Simulation summary

## C49 HfSi2(021) surface [Cmcm]
r²SCAN results
surface formation energy: 1.40 J/m²